Simulation summary

1. trigonal SrLaAl$_2$Si$_2$ (P$\bar{3}$m1): r2SCAN density 3.880 g/cm³, mean distance to the nearest neighbour 2.747 Å, lattice constant a 4.231 Å, lattice constant c 9.292 Å, mean distance from the Sr site to its 12 nearest neighbours 3.410 Å
2. cubic Na$_2$AuBr (Fm$\bar{3}$m): PBEsol density 5.650 g/cm³, mean distance to the nearest neighbour 3.135 Å, lattice constant a 7.240 Å, mean distance from the Na site to its 8 nearest neighbours 3.135 Å